As measured, SnTe (Fm-3m) has a formation enthalpy of -60.67 kJ/mol. Calculations on rock-salt tin telluride (spin-restricted) with r2SCAN+rVV10 yield a ΔE_f of -0.28 eV/atom.
With r2SCAN+D4, we obtain for rhombohedral Ge2AsTe3I [R-3m, #166] a mass per unit volume of 5.96 g/cm3 and a decomposition energy ΔE_d (compound minus competing phases) of 42 meV per atom.
Calculations on orthorhombic Ta2FeOsAl2 [Cmcm, #63] with r2SCAN meta-GGA yield a maximum atomic magnetic moment μ_max of 2.46 μB, a magnetic polarization J of 0.00 T, an absolute value of the spin polarization at E_F of 0.00 % and a magnetic energy difference ΔE = E_other − E_FM (lowest-energy other order) of -43 meV per magnetic atom.
Calculations on AlSiAs4Te3 [P-3] with r2SCAN+rVV10 yield a bulk modulus B of 25 GPa.
With r2SCAN meta-GGA, we obtain for hexagonal Ba2NiSn3 [P-62m, #189] a cell volume per atom of 33.8 Å³ per atom.
With HSE06+D3, we obtain for orthorhombic RbKLiAlAs2 [Pbcm, #57] a ΔE_f of -0.79 eV/atom.
With HSE06 hybrid DFT, we obtain for triclinic Rb3Ba5TiNb2VO15(O2) [P1, #1] a calculated bandgap of 4.82 eV.
Calculations on orthorhombic MoNiB(013) surface [Pnma, #62] (spin-restricted) with r2SCAN meta-GGA yield a surface energy γ of 3.21 J m-2.
Calculations on cubic ruthenium carbide [F-43m, #216] with HSE06 hybrid DFT yield a calculated lowest direct bandgap of 1.76 eV.
Calculations on VO(PO4) [P42/mbc] with r2SCAN meta-GGA yield a net magnetization of 0.00 Bohr magnetons per atom.
With r2SCAN meta-GGA, we obtain for cubic MoSi63 [P-43m, #215] a net magnetization of 0.00 Bohr magnetons per atom.
With HSE06+D3, we obtain for rhombohedral RhPd4HgCd4 [R3m, #160] a cell volume per atom of 16.1 Å³ per atom.
With r2SCAN meta-GGA, we obtain for CoGa5(BO3)6 [P-3] a bulk modulus B of 219 GPa.
With HSE06 hybrid DFT, we obtain for Ga2GeO5 [Pbam] a ΔE_f of -1.77 eV/atom.
Calculations on a neutral Al monovacancy (VAl) in hexagonal aluminum monotelluride [P63/mmc, #194] (Al-rich conditions) with r2SCAN+rVV10 yield an E_f of 1.78 eV.
With r2SCAN meta-GGA, we obtain for Zn7Ge(SH)12Cl4 [C2] a net magnetization of 0.00 Bohr magnetons per atom.